{"formula": "MgLa2SiO6", "sg": "I4/m", "case": "under biaxial strain of -2.4% in the (001) plane", "xc": "r2SCAN", "strain energy E_s [meV atom⁻¹]": 15.49, "average in-plane stress (tensile positive) [GPa]": -9.765}
{"formula": "GaAl3N2P2", "sg": "Pm", "case": "+1.5% uniaxial strain along [001]", "xc": "MACE-MPA-0 (machine-learned potential)", "strain energy E_s [meV atom⁻¹]": 1.418, "longitudinal stress in uniaxial tension (+) or compression (−) [GPa]": 2.015}
{"formula": "In3Ga2P2Sb3", "sg": "R3m", "case": "uniaxial strain ε = +1% along [0001]", "xc": "HSE06", "strain energy E_s [meV atom⁻¹]": 0.892, "longitudinal stress in uniaxial tension (+) or compression (−) [GPa]": 0.991}
{"formula": "tetragonal zirconium dioxide", "case": "uniaxial strain ε = +2% along [100]", "xc": "TM", "strain energy E_s [meV atom⁻¹]": 3.091, "longitudinal stress in uniaxial tension (+) or compression (−) [GPa]": 4.388}